DFT results

- V2CGe (P63/mmc), (11-20) surface, 7.4 Å film: HSE06 DOS near EF (about ±0.2 eV) 0.417 states/eV per atom
- Nb2Mo3Si10 (Fmmm), (010) surface, 8.0 Å film: PBEsol DOS near EF (about ±0.2 eV) 0.520 states/eV per atom
- Mg2Ga(10-10) (P-62m, hexagonal), 9.4 Å thick: PBEsol+D3(BJ) DOS near EF (about ±0.2 eV) 0.318 states/eV per atom
- ScRu2Ga2(100) (P4/mbm, tetragonal), 10.6 Å thick: PBEsol DOS near EF (about ±0.2 eV) 0.601 states/eV per atom
- La2CuSi2(010) (C2/m, monoclinic), 6.3 Å thick: PBEsol DOS near EF (about ±0.2 eV) 0.828 states/eV per atom
- Rh2Co(10-10) (P-3m1, trigonal), 9.1 Å thick: r²SCAN+rVV10 DOS near EF (about ±0.2 eV) 1.249 states/eV per atom, spin polarization near EF -18.25 %, largest local spin magnetic moment μ_spin 2.217 Bohr magnetons
- La2ScGe2(100) (P4/mbm, tetragonal), 7.5 Å thick: HISS+SOC DOS near EF (about ±0.2 eV) 0.911 states/eV per atom
- FeCo5(10-10) (P-3m1, trigonal), 10.2 Å thick: r2SCAN (remark: doubtful: the cells may differ in a second way, such as a distortion that only some of them made, so their differences needn't come from the stated change) DOS near EF (about ±0.2 eV) 0.835 states/eV per atom, spin polarization near EF -69.04 %, largest local spin magnetic moment μ_spin 2.834 Bohr magnetons